Calculated properties

formula & symmetry & case & method & computed direct band gap [eV] \\
\hline
orthorhombic calcium iodide & Pnnm & +1.6% axial strain in the [010] direction & GW (G0W0 from PBE) & 5.474 \\